Simulation summary

## Zn2SnGeN4 [Pc]
r2SCAN+rVV10 results
density: 6.37 g/cm³
energy above competing phases: 4 meV/atom
cohesive energy: 4.01 eV/atom

## TlInS [P31m]
r2SCAN+rVV10 results
volume: 27.0 Å³/atom

## Ca2Ag5 [Ibam]
r²SCAN results
density: 6.77 g/cm³
energy above competing phases: 44 meV/atom
cohesive energy: 2.86 eV/atom
states at Fermi level: 0.38 per eV per atom

## YNbO2(TeO3)2 [Cmce]
r²SCAN results
theoretical band gap: 2.98 eV

## Bi2(SeO3)2(SeO4) [C2/c], (310) facet
r²SCAN results
surface energy: 0.28 J/m2

## Zn2SiTe4 [I-42m]
r2SCAN+rVV10 results
bulk modulus: 36 GPa

## Zr2Ti3Sn5O15 [Pmm2]
r²SCAN results
volume: 13.7 Å³/atom

## nickel oxyhydroxide [Cm]
r2SCANh results
volume: 8.1 Å³/atom